DFT results

According to PET-MAD-S 1.6 (machine-learned potential), GaAl4N5 [Imm2] has a frequency of the lowest Γ-point optical mode (negative values denote imaginary frequencies) of 163.8 1/cm, a directionally averaged lattice thermal conductivity κL at 300 K of 106.6 W/m·K and an average lattice thermal conductivity of the isotopically pure crystal at 300 K of 110.3 W/m·K.

According to PBEsol, Nb3W2Mo [P2/m, no. 10] (+2.25% uniaxial deformation along [001]) has a frequency of the lowest Γ-point optical mode (negative values denote imaginary frequencies) of 105.9 1/cm.

According to r2SCAN, chalcopyrite copper gallium telluride [I-42d, no. 122] (+1% uniaxial deformation along [100]) has a frequency of the lowest Γ-point optical mode (negative values denote imaginary frequencies) of 59.71 1/cm.

According to SevenNet-l3i5 (machine-learned potential), MgPb2Sn2Te5 [Imm2, no. 44] has a frequency of the lowest Γ-point optical mode (negative values denote imaginary frequencies) of -34.71 1/cm.

At the B3LYP level, LiVI3 [P63/mmc, no. 194] (remark: not the ground state) shows a frequency of the lowest Γ-point optical mode (negative values denote imaginary frequencies) of -179.8 1/cm.

At the PBEsol level, Al3Ru2 [P-3m1, no. 164] (in the Al3Ni2 lattice) shows a frequency of the lowest Γ-point optical mode (negative values denote imaginary frequencies) of 179.9 1/cm.

According to PBEsol, InGa3P4 [Pmm2] has a frequency of the lowest Γ-point optical mode (negative values denote imaginary frequencies) of 69.95 1/cm, a directionally averaged lattice thermal conductivity κL at 300 K of 44.35 W/m·K and an average lattice thermal conductivity of the isotopically pure crystal at 300 K of 46.26 W/m·K.

According to PBEsol, Ag2HgSiSe3Te [Cm, no. 8] (-0.75% biaxial strain parallel to (001)) has a frequency of the lowest Γ-point optical mode (negative values denote imaginary frequencies) of 15.94 1/cm.

At the PET-OMAD-S (machine-learned potential) level, Ca2Pt3Cu [R-3m, no. 166] shows a frequency of the lowest Γ-point optical mode (negative values denote imaginary frequencies) of 70.73 1/cm.

At the PET-OMat-S (machine-learned potential) level, HfRh6Ga [P4/mmm, no. 123] shows a frequency of the lowest Γ-point optical mode (negative values denote imaginary frequencies) of 100.9 1/cm.

At the PET-MAD-S 1.6 (machine-learned potential) level, NaHf2N3 [P-3m1] (+1% biaxial strain in the (0001) plane, other dimensions held) shows a frequency of the lowest Γ-point optical mode (negative values denote imaginary frequencies) of 66.18 1/cm.

At the PBEsol level, La2RhGa [Amm2, no. 38] shows a frequency of the lowest Γ-point optical mode (negative values denote imaginary frequencies) of 58.35 1/cm, a total EPC strength λ of 0.822 and a mean free path of electrons at 300 K of 2.063 nm.